## HfSeTe (space group Pm), free-standing 2D crystal, 1-layer
r²SCAN+D3(BJ) results
ionization energy: 4.94 eV

## BaMgS2 (space group Pmmn), (100) surface, 12.5 Å film
WC results
ionization energy: 4.76 eV

## SnCuSbSe3 (space group P21/m), (010) slab, t_film = 4.0 Å
HSE06 results
ionization energy: 5.44 eV

## LuSbI6 (space group C2), free-standing 2D crystal, 2-layer
HSE06+D3 results
ionization energy: 6.66 eV

## tungsten ditelluride, substitutional sulfur on the tellurium site (S(Te)) in a sheet, 1 out of 24
revTPSS results
remark: doubtful
ionization energy: 4.88 eV

## TeAsCl, free-standing 2D crystal
HSE12s results
remark: doubtful
ionization energy: 5.80 eV

## TlMoOI4 (space group C2), free-standing 2D crystal, 1-layer
rVV10 results
remark: not the ground state
ionization energy: 5.72 eV

## RbLi2BiCl6 (space group R-3), (11-20) surface, 9.9 Å film
r²SCAN+SOC results
ionization energy: 7.31 eV

## MgAl2Se4, sheet
r²SCAN results
ionization energy: 5.20 eV

## K2HSBr (space group P21/m), (010) surface, 12.0 Å film
mBEEF results
ionization energy: 5.25 eV

## NiY2BaO5 (space group Immm), (100) slab, t_film = 7.5 Å
HSE06 results
remark: not the ground state; doubtful: two programs disagree under PBEsol
ionization energy: 4.73 eV

## Tl2MgCl4 (space group C2/m), (100) slab, t_film = 11.6 Å
GGA-PBEsol results
ionization energy: 6.28 eV

## Sc2S2Se (space group Immm), (100) slab, t_film = 14.9 Å
rev-vdW-DF2 results
ionization energy: 5.28 eV

## YSiTe3 (space group P-31m), free-standing 2D crystal, 3-layer
r²SCAN+rVV10 results
ionization energy: 5.92 eV

## silicon-III, (110) slab, H-terminated 9.3 Å slab
GGA-PBEsol results
ionization energy: 4.46 eV

## strontium zinc oxide (space group Pnma), (010) slab, t_film = 6.6 Å
r²SCAN+D4 results
ionization energy: 5.04 eV

## LiNaTe (space group P4/nmm), (100) slab, t_film = 13.4 Å
WC results
ionization energy: 4.59 eV

## Ge2SnF8, neutral F vacancy (site 1 of 3) in a sheet, 33-atom cell
r²SCAN+rVV10 results
remark: doubtful
ionization energy: 6.14 eV

## ZnAgPS4 (space group I-4), (100) slab, t_film = 8.5 Å
GAM results
ionization energy: 6.15 eV

## InAlAsSb (space group Pmn21), (100) surface, 19.5 Å film
HSE12 results
ionization energy: 5.40 eV

## RhLiS2 (space group P-3m1), (10-10) slab, t_film = 12.4 Å
SCAN results
ionization energy: 5.63 eV

## Li6S2Se (space group I4/mmm), (101) surface, 4.0 Å film
LDA results
ionization energy: 5.10 eV

## tin sesquiselenide (space group Pnma), (010) slab, t_film = 8.0 Å
LDA results
remark: doubtful: the cells may differ in a second way, such as a distortion that only some of them made, so their differences needn't come from the stated change
ionization energy: 5.72 eV

## KRb2OCl (space group Cmcm), (110) slab, t_film = 15.8 Å
GGA-PBEsol results
ionization energy: 2.01 eV